Q: What does scalar-relativistic LDA give for a pair of neutral F and Mn atoms in vacuum (lowest electronic state found, relative to the separate atoms) (remark: not checked against measurements)?
A: The interaction energy ΔE_int at 0.125 Å is 10949.6 eV, the interaction energy ΔE_int at 0.15 Å is 7937.0 eV, the interaction energy ΔE_int at 0.2 Å is 4516.4 eV, the interaction energy ΔE_int at 0.25 Å is 2797.0 eV, the interaction energy ΔE_int at 0.3 Å is 1860.4 eV and the interaction energy ΔE_int at 0.35 Å is 1302.6 eV.

Task: estimate the scalar-relativistic MP2 result for a pair of neutral Ni and La atoms in vacuum (lowest electronic state found, relative to the separate atoms) (remark: not checked against measurements).
Answer: interaction energy ΔE_int at 1 Å 140.8 eV and interaction energy ΔE_int at 1.3 Å 28.21 eV

Task: estimate the scalar-relativistic Hartree-Fock result for an isolated pair of neutral Br and Hg atoms (lowest electronic state found, relative to the separate atoms) (remark: not checked against measurements).
Answer: interaction energy ΔE_int at 2.4 Å -0.415 eV

Q: What does scalar-relativistic MP2 give for a pair of neutral Ne and Zn atoms in vacuum (lowest electronic state found, relative to the separate atoms) (remark: not checked against measurements)?
A: The interaction energy ΔE_int at 0.45 Å is 808.3 eV, the interaction energy ΔE_int at 0.5 Å is 591.5 eV, the interaction energy ΔE_int at 0.6 Å is 338.2 eV, the interaction energy ΔE_int at 0.7 Å is 206.4 eV, the interaction energy ΔE_int at 0.8 Å is 129.4 eV and the interaction energy ΔE_int at 0.9 Å is 79.07 eV.

Task: estimate the scalar-relativistic PBE0 result for a pair of neutral Li and Ba atoms in vacuum (lowest electronic state found, relative to the separate atoms) (remark: not checked against measurements).
Answer: interaction energy ΔE_int at 0.1 Å 11097.1 eV, interaction energy ΔE_int at 0.125 Å 7682.1 eV, interaction energy ΔE_int at 0.15 Å 5622.2 eV, interaction energy ΔE_int at 0.2 Å 3318.8 eV, interaction energy ΔE_int at 0.25 Å 2093.1 eV and interaction energy ΔE_int at 0.3 Å 1388.7 eV

Task: estimate the scalar-relativistic CCSD(T) result for an isolated pair of neutral Cl and Se atoms (lowest electronic state found, relative to the separate atoms) (remark: not checked against measurements).
Answer: interaction energy ΔE_int at 0.9 Å 158.2 eV, interaction energy ΔE_int at 1 Å 104.8 eV, interaction energy ΔE_int at 1.1 Å 68.15 eV, interaction energy ΔE_int at 1.2 Å 43.08 eV, interaction energy ΔE_int at 1.3 Å 26.32 eV and interaction energy ΔE_int at 1.4 Å 15.31 eV

Q: What does scalar-relativistic MP2 give for a pair of neutral Ca and V atoms in vacuum (lowest electronic state found, relative to the separate atoms) (remark: not checked against measurements)?
A: The interaction energy ΔE_int at 0.7 Å is 306.6 eV, the interaction energy ΔE_int at 0.8 Å is 178.3 eV, the interaction energy ΔE_int at 0.9 Å is 112.5 eV, the interaction energy ΔE_int at 1 Å is 73.85 eV, the interaction energy ΔE_int at 1.1 Å is 47.60 eV and the interaction energy ΔE_int at 1.2 Å is 30.73 eV.

Q: What does scalar-relativistic LDA give for an isolated pair of neutral Ne and Se atoms (lowest electronic state found, relative to the separate atoms) (remark: not checked against measurements)?
A: The interaction energy ΔE_int at 2.8 Å is -0.019 eV and the interaction energy ΔE_int at 3 Å is -0.033 eV.

Q: What does scalar-relativistic PBE0 give for a pair of neutral Ru and La atoms in vacuum (lowest electronic state found, relative to the separate atoms) (remark: not checked against measurements)?
A: The interaction energy ΔE_int at 1.4 Å is 29.55 eV, the interaction energy ΔE_int at 1.5 Å is 14.84 eV, the interaction energy ΔE_int at 1.6 Å is 5.757 eV, the interaction energy ΔE_int at 1.8 Å is -2.820 eV and the interaction energy ΔE_int at 2 Å is -5.013 eV.

Q: What does scalar-relativistic ωB97M-V give for a pair of neutral He and Ag atoms in vacuum (lowest electronic state found, relative to the separate atoms) (remark: not checked against measurements)?
A: The interaction energy ΔE_int at 2.2 Å is 0.270 eV, the interaction energy ΔE_int at 2.4 Å is 0.160 eV, the interaction energy ΔE_int at 2.6 Å is 0.095 eV and the interaction energy ΔE_int at 2.8 Å is 0.056 eV.

Task: estimate the scalar-relativistic r2SCAN result for an isolated pair of neutral V and Ba atoms (lowest electronic state found, relative to the separate atoms) (remark: not checked against measurements; r2SCAN's free V atom has a configuration that isn't the lowest in CCSD(T)).
Answer: interaction energy ΔE_int at 1.6 Å 13.01 eV, interaction energy ΔE_int at 1.8 Å 4.849 eV, interaction energy ΔE_int at 2 Å 1.159 eV, interaction energy ΔE_int at 2.2 Å -0.380 eV and interaction energy ΔE_int at 2.4 Å -1.019 eV

Task: estimate the scalar-relativistic PBE0 result for an isolated pair of neutral Se and Ba atoms (lowest electronic state found, relative to the separate atoms) (remark: not checked against measurements).
Answer: interaction energy ΔE_int at 1.3 Å 73.48 eV, interaction energy ΔE_int at 1.4 Å 50.03 eV, interaction energy ΔE_int at 1.5 Å 33.61 eV, interaction energy ΔE_int at 1.6 Å 22.16 eV, interaction energy ΔE_int at 1.8 Å 8.457 eV and interaction energy ΔE_int at 2 Å 1.395 eV

Q: What does scalar-relativistic CCSD(T) give for a pair of neutral H and Ga atoms in vacuum (lowest electronic state found, relative to the separate atoms) (remark: not checked against measurements)?
A: The interaction energy ΔE_int at 0.6 Å is 39.83 eV, the interaction energy ΔE_int at 0.7 Å is 23.78 eV, the interaction energy ΔE_int at 0.8 Å is 13.84 eV, the interaction energy ΔE_int at 0.9 Å is 7.486 eV, the interaction energy ΔE_int at 1 Å is 3.393 eV and the interaction energy ΔE_int at 1.1 Å is 0.770 eV.

Q: What does scalar-relativistic r2SCAN give for a pair of neutral Nb and Xe atoms in vacuum (lowest electronic state found, relative to the separate atoms) (remark: not checked against measurements)?
A: The interaction energy ΔE_int at 0.8 Å is 642.2 eV, the interaction energy ΔE_int at 0.9 Å is 412.8 eV, the interaction energy ΔE_int at 1 Å is 275.7 eV, the interaction energy ΔE_int at 1.1 Å is 187.6 eV, the interaction energy ΔE_int at 1.2 Å is 129.3 eV and the interaction energy ΔE_int at 1.3 Å is 90.05 eV.

Q: What does scalar-relativistic CCSD(T) give for a pair of neutral Ne and Ir atoms in vacuum (lowest electronic state found, relative to the separate atoms) (remark: not checked against measurements; lacks spin-orbit coupling, which matters here)?
A: The interaction energy ΔE_int at 1.8 Å is 2.643 eV, the interaction energy ΔE_int at 2 Å is 1.370 eV, the interaction energy ΔE_int at 2.4 Å is 0.454 eV, the interaction energy ΔE_int at 2.6 Å is 0.253 eV and the interaction energy ΔE_int at 2.8 Å is 0.134 eV.

Q: What does scalar-relativistic CCSD(T) give for a pair of neutral La and Hf atoms in vacuum (lowest electronic state found, relative to the separate atoms) (remark: not checked against measurements; lacks spin-orbit coupling, which matters here)?
A: The interaction energy ΔE_int at 1.8 Å is 8.648 eV, the interaction energy ΔE_int at 2 Å is 1.908 eV, the interaction energy ΔE_int at 2.2 Å is -1.140 eV and the interaction energy ΔE_int at 2.4 Å is -2.180 eV.